Calculations on the band of the bend of OH bonded to Si (mixed with the Si-O stretch of OH bonded to Si; the lower in wavenumber of 2 such; 2 modes per cell) at the reacting site before the step O-H* + O-HfCl3* → (O)2HfCl2* + HCl (earlier: HfCl4 binds at O-H and loses Cl as HCl) on amorphous SiO2 slab bearing 4.1 OH per square nanometer of surface (cell area 1.5 nm²) with r2SCAN+rVV10 (remark: such values missed their lab check in r2SCAN+rVV10; one small patch, and a learned potential made the glass) yield an intensity-weighted average harmonic wavenumber of 872 cm^-1.
Calculations on the band of the O-H stretch of OH bonded to two Al (the higher in wavenumber of 2 such; 2 modes per cell) at the reacting site before the step O-H* + MoOCl4 → O-MoOCl3* + HCl on hydroxylated α-Al2O3(0001), with 15.3 bridging OH per nm² (1.4 nm² cell) with rev-vdW-DF2 (remark: such values missed their lab check in r2SCAN+rVV10) yield an intensity-weighted average harmonic wavenumber of 3732 cm^-1.
Calculations on a gain peak (mostly the Si-H stretch of SiH bonded to three Si) in the infrared difference spectrum (after less before, reacting groups only, field normal to the surface, 20 cm-1 line width) of the step PH3(g) → PH2* + H* (at two bonded surface atoms (bare Si and bare Si)) on otherwise H-covered Si(110) (1.3 nm² cell) with r2SCAN+rVV10 (remark: the product may have lower forms) yield a wave number (harmonic) of 2164 cm^-1.
Calculations on F on O's site next to interstitial H in HfO2 (Pca21) (charge 0, at a 3-fold site of O, C1 symmetry, local vibrational mode: the 2nd highest of 3) with PBEsol at r2SCAN's lattice yield a wave number within the harmonic approximation of 1213 cm^-1.